{"formula": "VNi2Sn", "sg": "#225", "case": "in the unit cell of NbNi2Sn", "xc": "HSE06", "magnetic moment per atom [μB per atom]": 0.61}
{"formula": "cubic tantalum carbide", "xc": "AM05", "N(E) within ~0.2 eV of EF [states/eV per atom]": 0.304, "average electron speed at the Fermi level [10⁵ m/s]": 9.740}
{"formula": "KGaSnSeS3", "sg": "#1", "xc": "PBEsol", "remark": "without LO-TO splitting", "top zone-centre optical mode [cm^-1]": 356}
{"formula": "Hf4AlN2Te", "sg": "#187", "xc": "MACE-MPA-0 (machine-learned potential)", "volume [Å³ per atom]": 16.3}
{"formula": "c-boron nitride", "case": "strained +0.75% in shear between [110] and [001]", "xc": "DD-r2SCANH", "computed VBM–CBM gap [eV]": 6.69, "expt.": "unstrained BN (zincblende, F-43m): band gap = 6.4 eV (300 K)"}
{"formula": "PdPtAu2Cu2In2", "sg": "#21", "xc": "PBEsol", "polycrystalline longitudinal sound velocity [km s⁻¹]": 3.881, "aggregate shear-wave velocity VS [km s⁻¹]": 1.585, "θD^el [K]": 213.3}
{"formula": "half-Heusler ZrCoBi", "xc": "PET-OMat-S (machine-learned potential)", "volume [Å³ per atom]": 20.1}
{"formula": "Mg2Sc6BO", "sg": "#225", "xc": "SevenNet-0 (machine-learned potential)", "remark": "without LO-TO splitting", "top zone-centre optical mode [cm^-1]": 514}
{"formula": "full-Heusler YPd2Sn", "case": "at a pressure of 5 GPa", "xc": "HSE06", "computed VBM–CBM gap [eV]": 0.00, "expt.": "YPd2Sn (D0_3 (BiF3 type), Fm-3m) at ambient pressure: band gap = 0 eV (a metal, no gap)"}
{"formula": "KAsS2", "sg": "#164", "xc": "BEEF-vdW", "bulk elastic modulus [GPa]": 43}
{"formula": "Mo2IrSi3", "sg": "#123", "case": "biaxially strained by +2% in the (110) plane", "xc": "HSE06", "N(E) within ~0.2 eV of EF [states/eV per atom]": 0.515, "strain energy Es [meV atom⁻¹]": 9.092, "mean in-plane stress (negative in compression) [GPa]": 5.223}
{"formula": "B2PSb", "sg": "P-4m2", "case": "on the lattice of B2PAs", "xc": "MACE-MPA-0 (machine-learned potential)", "remark": "without LO-TO splitting", "top zone-centre optical mode [cm^-1]": 746}
{"formula": "TaRuRhGa", "sg": "#216", "case": "in the unit cell of ZrRuRhGa", "xc": "PET-OMat-S (machine-learned potential)", "min. optical phonon freq. at Γ (imag. as negative) [cm^-1]": 120.4}
{"formula": "Sr2ZnCd3Ge2Si2", "sg": "#5", "xc": "SG4", "volume [Å³ per atom]": 21.7}
{"formula": "TiSi4TaC6", "sg": "#156", "case": "(10-10) biaxial strain, ε∥ = +2.4%, ε⊥ = 0", "xc": "WC", "remark": "doubtful: the average over energy may be far from the value at the Fermi level itself, and can even change the other way", "N(E) within ~0.4 eV of EF [states/eV per atom]": 0.185}
{"formula": "ZrAuCuAl", "sg": "#216", "case": "in the unit cell of ZrNiCuAl", "xc": "LDA", "remark": "doubtful", "average electron speed at the Fermi level [10⁵ m/s]": 6.505}
{"formula": "laitakarite (Bi4Se3)", "sg": "#166", "xc": "MACE-MPA-0+D3(BJ) (machine-learned potential)", "remark": "without LO-TO splitting", "top zone-centre optical mode [cm^-1]": 158}
{"formula": "L12 CrPd3", "sg": "Pm-3m", "xc": "r2SCAN+SOC", "remark": "not the ground state", "N(E) within ~0.2 eV of EF [states/eV per atom]": 1.370, "largest single-site spin moment (m_max) [Bohr magnetons]": 3.460, "largest orbital moment magnitude on any atom [Bohr magnetons]": 0.041}
{"formula": "Ba3SrAg4Se6", "sg": "Cm", "case": "-0.5% biaxial strain in the (100) plane", "xc": "PBEsol", "strain energy Es [meV atom⁻¹]": 0.365, "mean in-plane stress (negative in compression) [GPa]": -0.446}
{"formula": "ZrTiHf2O8", "sg": "#21", "xc": "r2SCANh", "computed lowest direct band-gap energy E_dir [eV]": 4.342}
{"formula": "LaAu2Cd2", "sg": "#69", "xc": "r2SCAN+D3(BJ)-ATM", "volume [Å³ per atom]": 23.2}
{"formula": "InZn2", "sg": "#139", "xc": "HSE06", "remark": "doubtful", "average electron speed at the Fermi level [10⁵ m/s]": 16.43}
{"formula": "Ga4Al2PSb5", "sg": "P3m1", "xc": "r2SCAN", "volume [Å³ per atom]": 27.6}
{"formula": "La2Pd2O5", "sg": "#84", "case": "strained +3% in shear between [001] and [110]", "xc": "PBEsol", "min. optical phonon freq. at Γ (imag. as negative) [cm^-1]": 95.94, "relative permittivity εr (electronic contribution, averaged over directions)": 7.490, "n∞ (orientational average)": 2.737}